DFT-LDA gives Zn2SnGeN4 (Pc) (+0.75% uniaxial strain along [001]) (remark: doubtful: the differences between the cells may be largely numerical noise or rounding) an electron effective mass m* of 0.10 mₑ.

GLLB-SC gives ZnMgSeTe (P3m1) an electron effective mass m* of 0.14 mₑ.

DFT-LDA predicts that monoclinic CuSbBr₄ (P2/m, monoclinic) has an electron effective mass m* of 0.32 mₑ.

DFT (PBEsol) gives AlN (+0.5% [0001] uniaxial strain) an electron effective mass m* of 0.30 mₑ.

DFT (PBE) predicts that monoclinic Pb₅HgSTe₅ (Cm, monoclinic) has an electron effective mass m* of 0.32 mₑ.

DFT (PBEsol) predicts that rhombohedral CdInAlO₄ (R3m, rhombohedral) has an electron effective mass m* of 0.22 mₑ.

r2SCAN meta-GGA predicts that rhombohedral MgGeN₂ (R-3m, rhombohedral) has an electron effective mass m* of 0.41 mₑ.

RPBE gives Na3AgS2 (Ibam) (+1% biaxial strain in the (001) plane) an electron effective mass m* of 0.37 mₑ.

TASK gives rhombohedral HgZnSn₂O₆ (R3, rhombohedral) (+1.2% (0001) biaxial strain) an electron effective mass m* of 0.20 mₑ.

DFT (PBEsol) predicts that Na2GeO3 (Cmc21) (+2.25% biaxial strain in the (001) plane) has an electron effective mass m* of 0.42 mₑ.

DFT (PBE) gives tetragonal LuTaO₄ (I-4m2, tetragonal) (remark: doubtful) an electron effective mass m* of 0.51 mₑ.

rev-vdW-DF2 gives monoclinic ZnSn₂GeO₄ (Cm, monoclinic) an electron effective mass m* of 0.97 mₑ.

TPSS predicts that tetragonal Ca₂BiNbO₆ (I4/m, tetragonal) has an electron effective mass m* of 0.64 mₑ.

r2SCAN+D3(BJ) gives hexagonal In₂TeSe (P6₃mc, hexagonal) an electron effective mass m* of 0.10 mₑ.

DFT (PBEsol) gives BaCaTi2O6 (P4/mmm) (at 4 GPa) an electron effective mass m* of 0.54 mₑ.

DFT-LDA gives tetragonal PbGeTi₂O₆ (P4/mmm, tetragonal) (pressure: 20 GPa) (remark: doubtful) an electron effective mass m* of 0.57 mₑ.

DFT-LDA predicts that tetragonal Al₂PAs (P-4m2, tetragonal) (keeping the Ga₂PAs lattice) has an electron effective mass m* of 0.33 mₑ.

DFT (PBE) gives trigonal InGaAl₂N₄ (P3m1, trigonal) (+2% (0001) biaxial strain) an electron effective mass m* of 0.18 mₑ.

DFT (PBEsol) gives tetragonal Cu₈O₃S (P-42m, tetragonal) (+1% [110] uniaxial strain) an electron effective mass m* of 0.35 mₑ.

DFT (PBE) gives orthorhombic Ga₆NP₅ (C222, orthorhombic) an electron effective mass m* of 0.10 mₑ.

BLYP gives monoclinic CaV₂O₆ (C2/m, monoclinic) (remark: doubtful) an electron effective mass m* of 5.19 mₑ.

r2SCAN+D3(BJ) predicts that beta-SiBr₄ has an electron effective mass m* of 0.73 mₑ.

PBE+D3 predicts that a nanosheet of In₃GaTe₂Se₂ (+2% in-plane uniaxial strain perpendicular to the shortest lattice vector, other dimensions fixed) has an electron effective mass m* of 0.18 mₑ.

r2SCAN meta-GGA gives monoclinic HfZrGe₂O₈ (Pm, monoclinic) (remark: doubtful) an electron effective mass m* of 0.83 mₑ.

PBE+D3(BJ) predicts that alpha-Ge₃N₄ has an electron effective mass m* of 0.26 mₑ.

DFT (PBE) gives a nanosheet of W₂Mo₂Se₃STe₄ an electron effective mass m* of 0.66 mₑ.

DFT (PBEsol) predicts that trigonal Cu₂GaAlO₄ (P-3m1, trigonal) (+1% [11-20] uniaxial strain) has an electron effective mass m* of 0.54 mₑ.

DFT (PBEsol) predicts that monoclinic Sc₂BiFeO₆ (Cm, monoclinic) (remark: doubtful) has an electron effective mass m* of 4.81 mₑ.

DFT-LDA gives trigonal MgZnSSe (P3m1, trigonal) an electron effective mass m* of 0.17 mₑ.

DFT (PBEsol) gives monoclinic GeSi₂O₆ (C2, monoclinic) ([001] axis strained by +1.6%, remaining dimensions unchanged) an electron effective mass m* of 0.53 mₑ.

WC predicts that monoclinic HfTi₃O₈ (C2/m, monoclinic) (-1.5% [001] uniaxial strain) has an electron effective mass m* of 0.91 mₑ.

When unstrained Te (P3121) is measured, the electron mass is 0.08 m_e. r2SCAN meta-GGA gives trigonal Te (P3121) (-1% biaxial strain in the (0001) plane) an electron effective mass m* of 0.08 mₑ.